With r2SCAN, we obtain for LaLuAl2O6 (lanthanum lutetium aluminum oxide) in No. 121 a conduction-band effective mass of 0.71 m₀.
With PBE, we obtain for Pt2CoNiSi4 (platinum cobalt nickel silicide) in No. 6 (using the Pt2PdNiSi4 cell parameters) a density of states within about 0.2 eV of the Fermi energy of 0.309 states/eV per atom.
With MACE-MPA-0 (machine-learned potential), we obtain for Zn2Mg2SeTe3 in No. 6 ((001) biaxial strain, ε = +3%) a V/N of 32 Å3/atom.
Calculations on CuScSTe in No. 25 with r2SCANh yield a theoretical energy band gap of 0.3 eV.
With GFN1-xTB (tight binding), we obtain for GeSi2N4 in No. 6 ((010) biaxial strain, ε = -2.25%) a conduction-band effective mass of 0.84 m₀.
Calculations on GeSi2O6 in C222 (+2% biaxial strain in the (010) plane) with PBEsol yield a V/N of 15 Å3/atom.
With PBEsol, we obtain for monoclinic GaAlO3 in C2/m a V/N of 10 Å3/atom.
With r2SCAN, we obtain for SnHf2SiO8 in No. 119 ((110) biaxial strain, ε = -4.5%) a unit-cell edge length a of 6.720 Å, a c-axis length of 6.089 Å, a density ρ of 7.669 g/cc, a mean nearest-neighbor separation of 1.811 Å, a shortest bond length from Sn to its first coordination sphere of 1.883 Å and a maximum first-shell Sn–neighbour separation r_max of 1.883 Å.